* Mn3NbO8 [Cc, no. 9]: r2SCAN+U shifted to the HSE06 gap theoretical absorption onset relative to the band gap 0.11 eV, absorption threshold for vertical transitions at α = 10 μm⁻¹ 3.71 eV, α_direct at λ = 589 nm 0.00 per μm, limiting efficiency of a 0.5-micrometre-thick solar cell based on the direct absorption spectrum 13.4 %
* AlHfRhV [F-43m, no. 216]: r2SCAN + spin-orbit coupling m_orb(Hf) for M ∥ a 0.004 Bohr magnetons, m_orb(V) for M ∥ a -0.046 Bohr magnetons, m_orb(Rh) for M ∥ a -0.004 Bohr magnetons
* Ca3Cu4 [Cmcm, no. 63]: r2SCAN unscreened Drude plasma frequency ħω_p 3.77 eV, lowest unscreened intraband plasma energy over electric-field directions 2.82 eV, lowest bulk plasmon energy 8.88 eV, localized surface plasmon resonance quality factor −ε1/ε2 at 633 nm 1.2, absorptance averaged over the solar spectrum in the opaque limit 30 %, light transmittance τv of a 10 nm layer 44 %
* Y4Ga3Sn [Pmm2]: r2SCAN plasma frequency 2.86 eV, RMS Fermi velocity 3.77 ×10⁵ m/s, λ × ρ0 24.5 ×10⁻¹⁶ Ω m², minimum plasma energy ħω_p 1.96 eV, ωp,max 3.71 eV, product of resistivity and electron mean free path along the most favourable axis 14.7 ×10⁻¹⁶ Ω m²
* BiCa4Ga [C2/c, no. 15]: r2SCAN electron occupation of the 6p subshell per bismuth atom 4.9, mean energy of the filled bismuth 6p states measured from the Fermi level -2.57 eV
* AgGaMg2Se4 [I-42m, no. 121]: r2SCAN+rVV10 Vzz(Ag) 4.29 ×10²¹ V/m², Ag-site field-gradient asymmetry parameter 0.00, Vzz(Mg) 0.22 ×10²¹ V/m², Mg-site field-gradient asymmetry parameter 0.00, unsigned quadrupole coupling constant (QCC) of Mg 1.04 MHz, highest NQR transition frequency for Mg 0.313 MHz
* HfMg2Ni9 [R-3m, no. 166]: r2SCAN nearest-neighbour spacing d(Ni–Ni) 2.34 angstrom, nearest-neighbour Hf–Ni distance 2.73 angstrom, nearest-neighbour Mg–Ni distance 2.74 angstrom
* Mg8PtGe2 [C2/m]: r2SCAN R at λ = 450 nm 67 %, R at λ = 550 nm 62 %, R at λ = 633 nm 59 %, R at λ = 650 nm 59 %